Computed values

r²SCAN+rVV10 predicts that Ba5Bi2P (space group C2/c) has a total spin moment M_spin with spin–orbit coupling (SOC) of 0.97 μB per formula unit. r2SCAN gives Mg3Ag2Zn2Ga4 (space group No. 164) an unscreened Drude plasma energy of 6.33 eV, a smallest principal value of unscreened ħω_p of 5.99 eV, a lowest volume plasmon energy E_p of 12.24 eV, a localised surface plasmon Q factor (−ε_1/ε_2) for 633 nm light of 0.36, a solar absorptance at zero transmittance of 27 % and a T_vis of a 10 nm film of 15 %. r2SCAN gives Y4Au9Al13 (space group No. 187) a density of states at the Fermi level of 0.35 per eV per atom. r²SCAN+rVV10 gives 1T-HfSe2 (space group P-3m1) a m_e* in the ab plane of 0.38 mₑ and a conduction-band effective mass along c of 1.8 mₑ. r²SCAN + SOC gives Y12Fe6In (space group No. 204) a spin contribution to the magnetization of 0.22 T. r²SCAN + SOC predicts that CaAg2(SeO3)2 (space group No. 12) has a r2SCAN gap with SOC of 2.63 eV. r2SCAN gives VCoB (space group No. 51) a density of states at the Fermi level of 0.41 per eV per atom. r²SCAN+rVV10 predicts that C4H14Br4N2Pb (space group P-1) has an electron effective mass m_e* at 2° to [110] of 0.22 mₑ and an effective electron mass m*_e (∥ [1−10]) of 0.79 mₑ. r2SCAN predicts that Ca8Mg (space group No. 139) has an interband ε_2 at 0.5 eV of 57, an interband ε_2 at 0.75 eV of 25, an interband ε_2 at 1 eV of 19, an interband ε_2 at 1.25 eV of 15, an interband ε_2 at 1.5 eV of 8.9 and an interband ε_2 at 2 eV of 4.0. r2SCAN predicts that Ti2MnFeIr2Al2 (space group P-4m2) has a 3d-projected local density of states at the Fermi level per eV per titanium atom of 0.48, a 3d-projected local density of states at the Fermi level per eV per manganese atom of 0.83, a 3d-projected local density of states at the Fermi level per eV per iron atom of 0.85, a 5d-projected local density of states at the Fermi level per eV per iridium atom of 0.28 and a 3p-projected local density of states at the Fermi level per eV per aluminum atom of 0.18. r2SCAN predicts that CaRhAl11 (space group No. 12) has an unscreened Drude plasma energy of 5.72 eV, a smallest principal value of unscreened ħω_p of 4.49 eV, a lowest volume plasmon energy E_p of 15.67 eV, a localised surface plasmon Q factor (−ε_1/ε_2) for 633 nm light of 0.64, a solar absorptance at zero transmittance of 24 % and a T_vis of a 10 nm film of 13 %. r²SCAN+rVV10 gives Gd8CrTe13Cl (space group Cmc21) a plasma frequency of 0.22 eV, an rms band velocity at the Fermi level of 1.64 ×10⁵ m/s, a smallest principal plasma frequency of 0.17 eV and a maximum plasma frequency of 0.28 eV. r²SCAN shifted to the HSE06 gap predicts that RbRhH4 (space group No. 2) has a RI (long-wavelength limit) of 2.06, an electronic dielectric constant of 4.24, an index of refraction at 589 nm of 2.32, a double refraction at long wavelengths of 0.629, a birefringence Δn at 589 nm of 1.147 and a photon energy at which the direct absorption coefficient reaches 1 μm⁻¹ of 2.49 eV. r2SCAN predicts that In2AlF9 (space group P321) has a volume of 15.4 A^3/atom. r²SCAN+rVV10 predicts that Y6AsTe5 (space group No. 12) has a volume of 28.3 A^3/atom. r²SCAN+rVV10 predicts that PbYb2S4 (space group No. 62) has a mean Bader charge on lead atoms of 1.05 e, a mean Bader charge on ytterbium atoms of 1.71 e and a mean Bader charge on sulfur atoms of -1.12 e. r²SCAN+rVV10 predicts that Sn2SiS4 (space group No. 14) has an electric field gradient (EFG) V_zz at silicon nuclei of -1.51 ×10²¹ V/m² and an EFG asymmetry (Si) of 0.23. r2SCAN predicts that BaPd2O4 (space group No. 88) has a stiffness coefficient c16 of 15.3 GPa. r2SCAN predicts that HfAuB (space group No. 63) has a computed electronic band gap of 0.00 eV. r²SCAN+rVV10 gives Ba2Sn2Sb2P (space group No. 12) a number of 5p electrons per barium atom in filled states of 6.0, a Ba 5p-band center vs. E_F (occupied states) of -13.43 eV, a number of 5s electrons per tin atom in filled states of 1.6, a Sn 5s-band center vs. E_F (occupied states) of -6.96 eV, a number of 5p electrons per tin atom in filled states of 2.4 and a number of 5s electrons per antimony atom in filled states of 1.7. r2SCAN predicts that LaYIn6 (space group No. 187) has a mean Bader charge on lanthanum atoms of 1.27 e, a mean Bader charge on yttrium atoms of 1.53 e and a mean Bader charge on indium atoms of -0.47 e. r2SCAN gives ZrTa3Si2 (space group No. 42) a stiffness coefficient c44 of 96.6 GPa, a stiffness coefficient c55 of 153 GPa and a stiffness coefficient c66 of 154 GPa. r2SCAN predicts that BaRhIrZn (space group No. 160) has a reflectivity for light of wavelength 450 nm of 46 %, a reflectivity for light of wavelength 550 nm of 48 %, a reflectivity for light of wavelength 633 nm of 48 % and a reflectivity for light of wavelength 650 nm of 48 %. r²SCAN + SOC gives Cu2GaAlTe4 (space group No. 82) a SOC-induced split-off energy of the valence band of 0.52 eV, an energy separation of the spin-split valence bands of 0.00 meV, a valence-band spin-splitting coefficient α of 0.10 eV Å, a spin splitting Δ_CB of 2 meV and a SOC-induced spin-splitting parameter α (conduction band) of 0.24 eV Å. r2SCAN gives La2Ni2Ru (space group C2/c) an absolute value of the nuclear quadrupole coupling constant of nickel of 13.8 MHz, a highest ν_NQR(Ni) of 7.57 MHz, an electric field gradient (EFG) V_zz at ruthenium nuclei of 8.22 ×10²¹ V/m², an EFG asymmetry (Ru) of 0.83, an absolute value of the nuclear quadrupole coupling constant of ruthenium of 91.5 MHz and a highest ν_NQR(Ru) of 24.9 MHz. r²SCAN+U gives Fe2OF3 (space group No. 63) an average Bader volume per Fe atom of 8.6 Å^3, an average Bader volume per O atom of 13.9 Å^3 and an average Bader volume per F atom of 12.8 Å^3. r2SCAN predicts that CaRh3P2 (space group No. 12) has an unscreened Drude plasma energy of 2.51 eV, a smallest principal value of unscreened ħω_p of 1.26 eV, a lowest volume plasmon energy E_p of 19.02 eV, a solar absorptance at zero transmittance of 45 %, a T_vis of a 10 nm film of 24 % and a bandwidth of hyperbolic dispersion of 0.00 eV. r2SCAN predicts that Ca3Y3N5 (space group No. 2) has a B/G ratio of 1.55, a v_l of 6.49 km s⁻¹, a transverse sound velocity of 3.83 km s⁻¹, an average sound velocity of 4.24 km s⁻¹, a Θ_D of 492 K and a glass limit of κ_lat of 1.2 W/(m K). r2SCAN gives Ti3ZnC2 (space group No. 194) a volume-normalized absorption cross section of a small nanosphere in water (400–700 nm) of 13 μm²/μm³ and a volume-normalized absorption cross section of a small nanosphere in water (700–1350 nm) of 7.7 μm²/μm³. r²SCAN+U+rVV10 gives AgMn2I6 (space group No. 162) a magnitude of the Mn spin magnetic moment with spin-orbit coupling of 4.53 μ_B and a total spin moment M_spin with spin–orbit coupling (SOC) of 9.19 μB per formula unit. r²SCAN+rVV10 gives C4H10N4O2 (space group No. 2) a hull distance of 67 meV per atom, a cohesive energy of the solid of 4.39 eV atom⁻¹ and a crystal density of 1.51 g/cm3. r2SCAN gives HfTi2InC (space group P4/mmm) an E_form of -0.61 eV atom⁻¹.